Simulation summary

the second transition state in the aqueous cleavage of the Ge-S bond of Ge(OH)3-SGeH3 (a cluster model of sulfur-passivated germanium) by H2O2 (keeping its O-O bond) (3 further explicit waters, etchant at 1 mol/L, associative path; at this point: H transfer) was studied in ωB97M-V/SMD//B3LYP-D4, where its Ge-S Wiberg bond order (bond to the leaving group) equals 0.56, its charge of the central Ge in Knizia's intrinsic atomic orbital scheme equals 1.59 e and its partial charge on the leaving sulfur from intrinsic atomic orbital analysis equals -0.30 e. Within ωB97M-V/SMD//B3LYP-D4, the first transition state in the aqueous cleavage of the Ge-S bond of Ge(OH)3-SGeH3 (a cluster model of sulfur-passivated germanium) by H3PO4 (3 further explicit waters, etchant at 1 mol/L, associative path; at this point: Ge-O forms and H transfer) is found to have a Ge-S Wiberg bond order (bond to the leaving group) of 0.98, a charge of the central Ge in Knizia's intrinsic atomic orbital scheme of 1.48 e, a partial charge on the leaving sulfur from intrinsic atomic orbital analysis of -0.46 e and a Wiberg bond index (WBI) for the incipient Ge–O bond of 0.12.